First-principles data

Within PBE+D3(BJ), In8S3Se3Te2 (space group Pm) (under biaxial strain of +1.5% in the (001) plane) is found to have a lattice parameter a of 7.074 angstrom, a unit-cell edge length b of 4.102 angstrom, a c-axis lattice parameter of 16.57 angstrom, a density ρ of 5.205 g/cm^3, a mean NN distance of 2.627 angstrom and a shortest S–neighbor distance in the first coordination shell of 2.540 angstrom.